Compound  Space group  Method  Density of states within about 0.4 eV of the Fermi energy [states/eV per atom]
cobalt monosilicide (CoSi)  C2/m  DFT-HSE06  0.299